Simulation summary

optB88-vdW//r²SCAN+rVV10 predicts that the reaction Si-H* + HfCpCl3 → Si-HfCl3* + CpH (HfCpCl3 = trichloro(cyclopentadienyl)hafnium) on H-terminated Si(100)-(2×1), one H per surface dimer atom (surface cell area 1.18 nm²) (remark: not checked against measurements) has a reaction energy (from the separated reactants to the adsorbed products) of 0.80 eV, a reaction energy (from the separated reactants to the separated products) of 1.26 eV and a desorption energy of the gaseous product of 0.47 eV.
HSE06-D3(BJ)//r²SCAN+rVV10 gives (cyclopentadienyl)tris(dimethylamido)hafnium adsorbed on a full inhibitor layer of HCOOH (bound by HCOOH + OH* → CHO2* + H2O; 4.1 per nm²) on amorphous SiO2 surface with an OH density of 4.1 nm⁻² (surface cell area 1.45 nm²) (remark: not checked against measurements; one patch of a glass that a learned potential made; the slab has a lower form) a molecular adsorption energy (negative if bound) of -0.69 eV.
rev-vdW-DF2 gives CCHC(CC)CHCHCC on O-precovered Ru(0001) (7.9 O/nm²) (supercell area of 1.02 nm²) a net Bader charge on the adsorbate of -1.26 e, a work function change on adsorption of -1.10 eV and a highest harmonic wavenumber of the adsorbate of 3066 cm-1.
HSE06 ΔSCF on r²SCAN geometries predicts that the complex formed by hydrogen at an interstitial site and hydrogen at an interstitial site in GaAs (gallium arsenide) (charge 0, atom: As with 4 Ga at 2.45 to 2.48 Å, 2.8 Å from the defect) (remark: such values missed their lab check; one k-point can split like atoms by about 0.3 eV) has a core-level As 3d binding-energy shift (relative to the perfect crystal) of -0.04 eV.
r²SCAN+rVV10 with HSE06 band edges predicts that Fe on Cd's site in wurtzite CdSe (P63mc) (remark: this method missed its lab check on levels) has a zero phonon line (hole capture at charge 0) of 0.83 eV, a relaxation energy (hole capture at charge 0) of 0.20 eV, a mean phonon energy (hole capture at charge 0) of 23 meV, a lower bound on the Huang Rhys factor (hole capture at charge 0) of 8.8, a classical barrier to nonradiative capture (hole capture at charge 0) of 0.48 eV and an emission width at 300 K (hole capture at charge 0) of 0.25 eV.
HSE06 predicts that oxygen-site nitrogen in InGaZnO4 (IGZO) (P2/m, #10) (cation-ordered cell, O site with 3 In + 1 Zn neighbours and average bond length 2.12 Å, M = 0 μB at charge +5, M = 1 μB at charge +4) (remark: it has rearranged away from the named sites; an unsure charge correction; such energies were too low in their lab check) has a vertical emission energy if radiative (electron capture at charge +5) of 1.21 eV and a vertical photoionization energy (hole release from charge +5) of 1.81 eV.
LDA on r²SCAN+rVV10 geometries gives an unsupported (100) nanosheet of 4 cation layers taken from cubic rock-salt ZnO (Fm-3m) (before adsorption) (remark: not checked against measurements) a surface energy (mean of both faces) of 1.0 J/m2, an energy relative to the bulk wurtzite (P63mc) phase of 490.9 meV per cation, an energy of the crystal that it was cut from relative to the bulk wurtzite (P63mc) phase of 216.6 meV per cation and a magnitude of the difference between its faces' vacuum levels of 0.00 eV.
rev-vdW-DF2//r²SCAN+rVV10 gives MoCl5 adsorbed on a full inhibitor layer of thiophene (bound by thiophene → C4H4S*; 2.7 per nm²), less one molecule per cell, on bare W(110) (1.48 nm² cell) (remark: not checked against measurements) a molecular adsorption energy (negative if bound) of -4.03 eV.
PBEsol + defect scattering theory gives off-center O on the Ti site in TiSi2 (titanium disilicide) (Fddd, #70) (a shortest, b intermediate, c longest) (remark: not checked against measurements) a residual resistivity in the dilute limit (averaged over directions) of 27.0 μΩ cm per at.%.
HSE06 predicts that Be and Sn co-doped wurtzite GaN (12.5% and 12.5% of cation sites, respectively) (cell and ions relaxed to zero stress, one Ga36Be6Sn6N48 SQS cell, single ferroelectric domain) (remark: not checked against measurements) has an elastic constant C11 of 345 GPa, an elastic constant C12 of 125 GPa, an elastic constant C13 of 96 GPa, an elastic constant C33 of 362 GPa and an elastic constant C44 of 95 GPa.
HSE06 on r²SCAN geometries gives SiC (polytype 3C, space group F-43m, dopant Te, C-site dopant occupancy 3.7%, concentration 1.8×10²¹ cm⁻³) (regularly spaced neutral dopants, constrained to the pristine r2SCAN cell, no SO coupling) (remark: not checked against measurements) a shift of the valence band edge on doping (aligned at the host's cores) of 0.223 eV, a spectral weight kept by the valence band edge of 67 %, a share of the valence band edge on Te of 24 %, a shift of the conduction band edge on doping (aligned at the host's cores) of -0.438 eV, a spectral weight kept by the conduction band edge of 92 % and a share of the conduction band edge on Te of 4.9 %.
HSE06 gives a Si dangling bond (backed by one Ge, one O and one Si) with added H near the interface of HfO2/SiO2 on Si0.5Ge0.5(001) strained to Si (0.4 Å into the Si0.5Ge0.5 from interface 4, the lower (001) face of Si0.5Ge0.5 against SiO2) (remark: one site in one model; shallow levels aren't counted; a lower structure may be missing) a stable charge across the gap of Si0.5Ge0.5 of 0.00 e.
r2SCAN gives H at an interstitial site in amorphous In-Ga-Zn oxide (In:Ga:Zn = 1:1:4 at. ratio) (structure 1, 156 atoms per cell) (remark: a learned potential made the glass; not checked against measurements; the RPA puts such levels lower in energy; the trap may ionise in a larger cell) a transition level below conduction band (+1/-1, between each charge's most stable site) of -0.66 eV.
r2SCAN predicts that a pair of substitutional silicon atoms on the Cu sublattice of Cu (copper) (Fm-3m, #225) (supercell size: 108 sites) (remark: this method missed its lab check on indium's pairs in Cu and Ag; may not be converged with the k-mesh) has a binding energy (of the most stable configuration found, positive if they attract) of 0.007 eV.
LAK on r²SCAN geometries predicts that F-substituted InGaZnO4 (R3m, 6.25% of the O sublattice, 3.1×10²¹ cm⁻³) (crystal with Ga and Zn in separate layers, periodic array of neutral dopants, site beside 1 Ga and 3 Zn, at the undoped r2SCAN lattice, site symmetry 3m, no spin-orbit coupling) (remark: not checked against measurements; another form is close in energy, and other methods may prefer it) has a Fermi level above the conduction band edge (undoped host with as many electrons in jellium) of 1.961 eV.
r²SCAN with semicore states gives a Zn atom (bonded to 4 O at 1.97 to 2.04 Å) (the lower in coupling of 2 such) in amorphous In-Zn oxide (In:Zn = 1:2) (defect-free, quenched sample 2) (remark: such values missed their lab check; a learned potential made the glass) a quadrupole coupling C_Q of ⁶⁷Zn of -11.7 MHz.
(RPA+rSE)@PBEsol//r²SCAN+rVV10 predicts that the reaction O(surface) + H2S(g) → S(surface) + H2O(g) on initially bare monoclinic HfO2(-111), after replacing 0.8 O per nm² by S (1.31 nm² cell) (remark: not checked against measurements; rSE may overbind here) has a mean reaction energy (from zero up to this coverage) of -0.18 eV.
r2SCAN predicts that amorphous indium titanium oxide with In:Ti = 5:1 (remark: a learned potential made the glass; not checked against measurements) has a share of In atoms with coordination number 4 of 2 %, a share of In atoms with coordination number 5 of 34 %, a share of In atoms with coordination number 6 of 61 % and a share of In atoms with coordination number 7 of 3 %.
RPBE ΔSCF on r²SCAN+rVV10 geometries gives a surface Mo atom (bonded to 10 Mo, and to 3 C of the adsorbate; 0.2 Å above the adsorbate-free surface's top heavy atom) beside intact adsorbed hexafluorobutadiene on clean Mo(110) surface (coverage 0.89 × 10¹⁴ cm⁻²) (remark: its lab check passed, but had no case like this; at best metastable, as a reacted form is lower) a core-level Mo 3d5/2 binding energy (from the Fermi level, calibrated to one measured line) of 227.84 eV and a core-level Mo 3d5/2 binding-energy shift (relative to the substrate's own line) of -0.06 eV.
PBE0-D3(BJ) on r²SCAN+rVV10 geometries gives one Xe atom in hydrogenated a-SiC containing 42 atom % H (Si40C44H60 supercell) (site of lowest insertion energy in one supercell, nearest atom of the unperturbed glass 2.2 Å from its center, tightest contact Xe–H 2.53 Å) (remark: not checked against measurements; the glass is a bond-switching model) a solution energy (from the free gas, negative if bound) of 0.41 eV.
optB88-vdW//rev-vdW-DF2 gives the reaction MoHCp2* → MoH(Cp)* + (Cp)* on Si-terminated tetragonal MoSi2(112) (remark: the same calculation in rev-vdW-DF2 missed its lab check) an activation barrier from the adsorbed reactant of 1.03 eV.
PBEsol predicts that an anatase cell of 8 TiO2 units in which barium replaces 2 of the titanium atoms and 2 oxygen atoms are missing (lowest-energy configuration found, relaxed to zero stress, space group P-1, parent anatase axes with a ≤ b, single domain at 0 K and constant strain) (remark: the same calculation in r2SCAN+rVV10 missed its lab check; the anatase cell is probably only metastable) has a permittivity between fields of ±1 MV/cm (along a) of 18.7, a polarization induced by 1 MV/cm (along a) of 1.57 μC/cm² and an energy density stored at 1 MV/cm (along a) of 0.79 J/cm³.
r2SCAN gives a TiN(001)/a-SiO2/TiN(001) sandwich structure with 1.7 additional oxygen atoms per square nanometre (at interface 2) (remark: one small model of the interface; the same calculation in HSE06 failed its lab check) an electron barrier from the Fermi level to the oxide's CBM of 2.58 eV.
HISS predicts that a C dangling bond (backed by three Si) with N in place of the C near the interface of SiO2 on the polar faces of 4H-SiC (1.0 Å into the 4H-SiC from interface 2, the C face, (000-1), of 4H-SiC against SiO2) (remark: one site in one model; not checked against measurements) has a passivation reaction energy (negative if exothermic) exchanging atoms with N2 molecules and graphite (Fermi level at mid-gap of 4H-SiC) of -3.31 eV.
harmonic transition-state theory on RPBE//rev-vdW-DF2 predicts that the formation of BH* and hfac* from BHOC(CF3)(CHC(CF3)(O))* on the (211) facet of Rh (hfac: hexafluoroacetylacetonate) (remark: further bonds break past the saddle) has a log10 of the forward rate constant in s⁻¹ (200 °C) of 5.9, a log10 of the forward rate constant in s⁻¹ (300 °C) of 7.1, a log10 of the forward rate constant in s⁻¹ (400 °C) of 8.0 and a log10 of the backward rate constant in s⁻¹ (300 °C, per site at unit coverages) of 9.2.
HSE06 on r²SCAN+rVV10 geometries predicts that N in place of O at the 180° domain wall on (100) in tetragonal PbTiO3 (with a and b clamped to SrTiO3, charge -1, defect at (0.5, 0.5, 0) of the non-polar parent's cell, one defect per 65 Å² of wall, wall moving held flat) (remark: not checked against measurements; may not be converged with the cell's length) has a barrier for the same area of wall without the defect of 0.402 eV.
CCSD(T)//PBE0-D3(BJ) predicts that the gas-phase reaction VMeCl3 → VCl3 + Me (remark: the program warned about an electronic state) has a bond dissociation enthalpy at 298 K of 198.4 kJ/mol.
PBEsol on r²SCAN+rVV10 geometries predicts that an unsupported 8-cation-layer ZrO2 (112) slab cleaved from the tetragonal P42/nmc phase (indexing cell 3.6 Å × 3.6 Å × 5.2 Å, O-to-NH substitution density of 3 per 37 Å² per side) (remark: not checked against measurements) has a surface energy (mean of both faces, relative to the crystal and free NH3 and H2O at 0 K) of 2.6 J/m2, an energy relative to the bulk monoclinic (P21/c) phase and free NH3 and H2O at 0 K of 835.0 meV per cation, an energy of the crystal that it was cut from relative to the bulk monoclinic (P21/c) phase of 78.7 meV per cation and an energy change from the bare film (per O replaced by NH, taking up NH3 and giving off H2O, negative if favorable) of 0.793 eV.
rev-vdW-DF2 predicts that the reaction Ir(Cp)* → Ir(cyclo[CCHCHCHCH])* + H* on Ir(211) has a C-H distance in the transition state (breaking bond) of 1.54 Å, a magnitude of the transition state's imaginary frequency (rigid slab) of 876 cm-1, a net Bader charge on the adsorbate in the transition state of -0.09 e and a zero-point correction to the forward barrier of -0.16 eV.
r²SCAN+rVV10 predicts that Sn(NMe2)4 adsorbed on amorphous Si3N4 with 4.3 NH2 and 4.3 NH per nm² (non-dissociative adsorption, θ = 0.86 nm⁻²) (remark: partly dissociated, with a bond stretched by over 18%; one small patch, and a learned potential made the glass; the surface is metastable, as it has a lower form; a bond of the surface opens) has a net Bader charge on the adsorbate of -0.12 e and a vacuum level shift on adsorption of -0.16 eV.
ωB97M-V/SMD//B3LYP-D4 with 12 explicit outer waters predicts that [Hf(OH)2(H2O)6]2+ (solvent: water) (dodecahedral ligand environment, total spin 0) has a mean total intrinsic atomic orbital charge on the outer waters of 0.51 e.
PBE0-D3(BJ)//ωB97X-D3(BJ) predicts that the ionizing electron–BH(NH3) collision in the gas phase that yields the BH cation, a neutral NH3 fragment and 2 free electrons (remark: not checked against measurements; a ground state's spin is unsure) has a thermochemical threshold energy at 0 K of 10.39 eV.